Simulation summary

At the r²SCAN+rVV10 level, a rocksalt MgO/ZnO (110) superlattice (period of 3 + 1 cation planes, relaxed to zero stress) (remark: not checked against measurements) shows an energy relative to 0.75 rock-salt MgO + 0.25 wurtzite ZnO of 34.3 meV per formula unit.